Calculated properties

Zn substituted at the Ta position in non-crystalline Ru37Ta37N26, averaged over the different sites
functional: PBEsol on r²SCAN geometries
remark: not checked against measurements; a learned potential made the glass; other atoms move most in some hops; only 2 sites gave a value; sites were chosen for an easy hop of the host's atom
vacancy-mediated migration barrier into an adjacent Ta vacancy: 0.36 eV
E_a(vacancy hop) − E_a(Ta self-hop), from barrier difference minus vacancy binding: -0.87 eV

La substituted at the Ta position in non-crystalline Ta50C25N25, averaged over the different sites
functional: r2SCAN
remark: not checked against measurements; a learned potential made the glass; only 1 site gave a value; sites were chosen for an easy hop of the host's atom
vacancy-mediated migration barrier into an adjacent Ta vacancy: 1.27 eV

In substituted at the Ta position in non-crystalline TaC, averaged over the different sites
functional: r2SCAN
remark: not checked against measurements; a learned potential made the glass; other atoms move most in some hops; some hops don't start from their lowest state; only 2 sites gave a value; sites were chosen for an easy hop of the host's atom
vacancy-mediated migration barrier into an adjacent Ta vacancy: 0.53 eV